Calculated properties

* Nb2O3 [C2/c], (001) surface, 9.2 Å film: PBEsol density of states within about 0.2 eV of the Fermi level 0.579 states/eV per atom
* orthorhombic MgLa<sub>2</sub> (100) surface [Cmcm, orthorhombic], d<sub>slab</sub> = 7.6 Å: v2-sregTM density of states within about 0.2 eV of the Fermi level 1.249 states/eV per atom
* BaZnAlSi2 [I-4m2], (100) surface, 8.9 Å film: MS0 density of states within about 0.2 eV of the Fermi level 0.225 states/eV per atom
* tetragonal VIr<sub>2</sub> (001) surface [I4<sub>1</sub>/amd, tetragonal], d<sub>slab</sub> = 5.8 Å: r2SCAN density of states within about 0.2 eV of the Fermi level 1.205 states/eV per atom, spin polarisation near the Fermi level 31.50 %, largest spin moment on one atom 1.296 μB
* tetragonal Ti<sub>2</sub>Mo (001) surface [I4/mmm, tetragonal], d<sub>slab</sub> = 9.4 Å: LDA density of states within about 0.2 eV of the Fermi level 1.486 states/eV per atom
* orthorhombic Zr<sub>6</sub>IrCu<sub>5</sub> (010) surface [Cmmm, orthorhombic], d<sub>slab</sub> = 20.4 Å: r2SCAN density of states within about 0.2 eV of the Fermi level 0.975 states/eV per atom
* SrMg2InSn [I4mm], (100) surface, 7.0 Å film: r2SCAN+SOC density of states within about 0.2 eV of the Fermi level 0.453 states/eV per atom
* tetragonal HfZrGa<sub>2</sub> (110) surface [I4<sub>1</sub>md, tetragonal], d<sub>slab</sub> = 4.1 Å: TM density of states within about 0.2 eV of the Fermi level 1.043 states/eV per atom